Simulation summary

Task: estimate the GGA-PBEsol result for an Auᵢ⁰ center in intermetallic Au₅Ag₇ (space group Pmm2, No. 25) (36-atom cell) (remark: doubtful).
Answer: DOS within ~0.4 eV of EF 0.258 states/eV per atom

Task: estimate the DFT-LDA result for a Hfᵢ⁰ center in hafnium palladium arsenide Hf₆PdAs₂ (space group P31m, No. 157) (27-atom cell, from the pure elements) (remark: doubtful: it includes the strain energy of another functional's geometry).
Answer: defect formation energy 2.63 eV